Crystal & Symmetry & Theory & Result \\
\hline
RaBiPtO6 & P312 & DFT-r2SCAN & mean Bader effective charge Q$_B$ of Ra 1.75 e; mean Bader effective charge Q$_B$ of Bi 2.49 e; mean Bader effective charge Q$_B$ of Pt 1.85 e; mean Bader effective charge Q$_B$ of O -1.02 e \\
monoclinic TiP$_3$O$_9$ & Cc & r2SCAN+U & mean Bader effective charge Q$_B$ of Ti 2.21 e; mean Bader effective charge Q$_B$ of P 3.91 e; mean Bader effective charge Q$_B$ of O -1.55 e \\
Br2Cl4K2Th & I4/mmm, tetragonal & r2SCAN+rVV10 & mean Bader effective charge Q$_B$ of K 0.90 e; mean Bader effective charge Q$_B$ of Th 2.52 e; mean Bader effective charge Q$_B$ of Br -0.71 e; mean Bader effective charge Q$_B$ of Cl -0.73 e \\
orthorhombic Ca$_2$ZnBiSb & Cmc2$_1$ & r2SCAN+rVV10 & mean Bader effective charge Q$_B$ of Ca 1.39 e; mean Bader effective charge Q$_B$ of Zn 0.12 e; mean Bader effective charge Q$_B$ of Bi -1.40 e; mean Bader effective charge Q$_B$ of Sb -1.52 e \\
cubic Mo$_3$Zn$_2$N & P4$_1$32 & DFT-r2SCAN & mean Bader effective charge Q$_B$ of Mo 0.61 e; mean Bader effective charge Q$_B$ of Zn -0.15 e; mean Bader effective charge Q$_B$ of N -1.54 e \\
monoclinic LiNiNpS$_3$ & P2$_1$/m & DFT-r2SCAN & mean Bader effective charge Q$_B$ of Li 0.91 e; mean Bader effective charge Q$_B$ of Ni 0.55 e; mean Bader effective charge Q$_B$ of Np 1.91 e; mean Bader effective charge Q$_B$ of S -1.12 e \\
trigonal PuAm$_2$O$_6$ & P$\bar{3}$m1 & r2SCAN+U & mean Bader effective charge Q$_B$ of Pu 2.52 e; mean Bader effective charge Q$_B$ of Am 2.35 e; mean Bader effective charge Q$_B$ of O -1.20 e \\
Sr2Rh4GaSb3 & P-4m2 & DFT-r2SCAN & mean Bader effective charge Q$_B$ of Sr 1.40 e; mean Bader effective charge Q$_B$ of Rh -0.80 e; mean Bader effective charge Q$_B$ of Ga 0.30 e; mean Bader effective charge Q$_B$ of Sb 0.03 e \\
monoclinic AgV$_2$O$_6$H & C2/c & DFT-r2SCAN & mean Bader effective charge Q$_B$ of Ag 0.81 e; mean Bader effective charge Q$_B$ of V 2.29 e; mean Bader effective charge Q$_B$ of O -1.01 e; mean Bader effective charge Q$_B$ of H 0.67 e \\
tetragonal BaCu$_4$Al$_2$ & I4/mcm & DFT-r2SCAN & mean Bader effective charge Q$_B$ of Ba 1.14 e; mean Bader effective charge Q$_B$ of Cu -0.80 e; mean Bader effective charge Q$_B$ of Al 1.02 e \\
SrGa3(BO3)4 & R32 & DFT-r2SCAN & mean Bader effective charge Q$_B$ of Sr 1.66 e; mean Bader effective charge Q$_B$ of Ga 2.09 e; mean Bader effective charge Q$_B$ of B 2.43 e; mean Bader effective charge Q$_B$ of O -1.47 e \\
triclinic KHg$_2$PdF$_8$ & P$\bar{1}$ & DFT-r2SCAN & mean Bader effective charge Q$_B$ of K 0.90 e; mean Bader effective charge Q$_B$ of Hg 1.33 e; mean Bader effective charge Q$_B$ of Pd 1.62 e; mean Bader effective charge Q$_B$ of F -0.65 e \\